Crystal	Symmetry	System	Method	Remark	Result
ordered Sn0.5Si0.3Ge0.2	Cm	-	AM05	-	density of states N(E) averaged over approximately EF ± 0.4 eV 0.082 states/eV per atom
Ca2AgCu4As3	P-4m2	neutral Cu-on-As antisite (4-fold site), 30-atom cell	r²SCAN	-	avg. 1NN radial relaxation around the defect (+ outward, − inward) 0.052 Å; maximum host-atom displacement 0.141 Å
La4Cu2O	I4/mmm	-	r²SCAN	-	E_f -0.93 eV atom⁻¹
ZnIn2S4	P63mc	sheet, 1 layer	rev-vdW-DF2	doubtful	WF 6.68 eV
Hf3ZrW4Ag4	I4mm	-	GGA-PBEsol	doubtful: the reference from which the result counts may be unsound	alloy formation enthalpy from the P4/nmm parent compounds HfWAg and ZrWAg -0.037 meV per atom
Ta5VCr2	I4/mmm	-	GGA-PBEsol	-	incompressibility 216 GPa
ZrVGe	I4/mmm	(001)-oriented surface, 14.4 Å slab	vdW-DF-C09	-	WF 2.69 eV
La5GaTe8	I-4	strontium substituting for lanthanum (Sr_La) (site 2 of 2), 1 out of 10	GGA-PBEsol	-	energy of substitution 0.99 eV
TiSiO4	P21/c	(010) surface, 8.8 Å film	HSE	-	ionization potential 8.88 eV
TiMoC2	R-3m	(10-10)-oriented surface, 4.4 Å slab	r²SCAN	-	average nearest-neighbor distance 1.984 Å; z_max − z_min of the slab's atomic positions 3.356 Å; shortest interatomic distance 1.889 Å
NaAu3TiTe4	P-43m	neutral sodium on the gold site (Na_Au), supercell of 36 atoms	optB88-vdW	-	calculated largest energy gap near the Fermi level 0.678 eV; calculated occupied-unoccupied gap 0.678 eV
Ge3As2P	C2/m	-	r²SCAN+D3(BJ)	-	E_f -0.04 eV atom⁻¹